DFT results

The (11-20) surface of Ba4Nb2O9 (P-62m) was studied in DFT-PBEsol, where its specific surface energy equals 0.66 J m-2.
triclinic PdIr$_{2}$F$_{9}$ (P-1, no. 2) was studied in DFT (r2SCAN), where its magnetic moment per atom equals 0.00 μ_B/atom.
triclinic V$_{4}$O$_{5}$(PO$_{4}$)$_{2}$ (P1, no. 1) was studied in r²SCAN+U, where its volume equals 10.6 A^3/atom.
Within AMSET without the carriers' screening of phonons (r²SCAN's bands fitted to HSE06's, with spin-orbit coupling), tetragonal KInTe$_{2}$ (I4/mcm, no. 140) is found to have a POP share of the total electron scattering rate at 600 K (pure crystal) of 99 %, a ratio of the maximum n-type power factor along the best axis to the worst-axis power factor at the same carrier concentration (AMSET, 600 K) of 3.3, an AMSET power factor at 600 K and optimal electron doping along the most favourable axis of 15.7 μW/(cm K²), an electron conductivity σ$_{n}$ at 600 K (10¹⁹ electrons/cm³, AMSET) of 53 S/cm and an electron drift mobility μ computed using AMSET at a carrier density of 10¹⁹ cm⁻³ and 600 K of 33 cm²/(V s).
trigonal KAlTiO$_{4}$ (P31c, no. 159) was studied in DFT (r2SCAN), where its density ρ equals 2.58 g/cm3, its energy above the convex hull of competing phases equals 16 meV per atom and its cohesion energy equals 5.98 eV atom⁻¹.
Within DFT (r2SCAN), hexagonal ordered LaI$_{1.5}$Cl$_{1.5}$ (P-6, no. 174) is found to have a lattice contribution to the thermal conductivity along a at 300 K (Boltzmann transport, r2SCAN functional) of 0.61 W m-1 K-1, a κ$_{L}$ along b at 300 K (r2SCAN, phonon BTE) of 0.61 W m-1 K-1, a lattice thermal conductivity along the c axis at 300 K (BTE, r2SCAN) of 1.27 W m-1 K-1, a phonon MFP at 50% of cumulative κ$_{L}$ at 300 K from the Boltzmann transport equation with r2SCAN of 16.2 nm, a lattice contribution to the thermal conductivity at 300 K (directional average, single isotope per element, r2SCAN + BTE) of 0.83 W m-1 K-1 and a fractional four-phonon contribution to the inverse lifetime of heat-carrying phonons at 300 K from Boltzmann transport theory at the r2SCAN level of 8.0 %.
tetragonal ordered Mg$_{0.25}$Hg$_{0.25}$Zn$_{0.5}$Se (I-42m, no. 121) was studied in perturbation theory (r²SCAN), where its clamped-ion permittivity ε$_{∞}$ used for AMSET transport calculations equals 6.5.
monoclinic Ba$_{2}$Sn$_{3}$O$_{8}$ (C2/m, no. 12) was studied in BSE on r²SCAN, where its linear dichroism in O K-edge XAS equals 1.70 Mb and its BSE depth of the lowest-energy O K-edge XAS peak below the CBM equals -1.3 eV.
rhombohedral ordered LaTe$_{0.75}$S$_{0.25}$ (R-3m, no. 166) was studied in r²SCAN+rVV10, where its volume equals 31.5 A^3/atom.
trigonal AlSiCN (P3m1, no. 156) was studied in DD-RSH-CAM, where its computed band gap E$_{g}$ equals 4.96 eV.
Within Boltzmann equation in the hybrid HSE06, trigonal Li$_{2}$BaMg(PO$_{4}$)$_{2}$ (P-3, no. 147) is found to have a κ$_{C}$/(κ$_{P}$ + κ$_{C}$) at 300 K (phonon BTE, HSE06) of 17.67 %, a κ$_{ph}$ anisotropy ratio (max/min, 300 K, HSE06-BTE) of 1.58, a HSE06 Boltzmann-transport lattice thermal conductivity κ$_{l}$ along the poorest-conducting direction at 300 K of 1.73 W m-1 K-1, a mean frequency-normalised phonon linewidth at 300 K from HSE06 Boltzmann transport of 4.88 % and an orientation-averaged phonon thermal conductivity at 300 K calculated with the HSE06 hybrid functional of 2.4 W m-1 K-1.
Within r²SCAN+rVV10 with independent particles and HSE06's gap, where absorption reaches 1 per μm, tetragonal ordered Mg$_{0.5}$Hg$_{0.5}$Te (I-42d, no. 122) is found to have a threshold energy hν for an absorption coefficient of 1 per micron of 1.67 eV.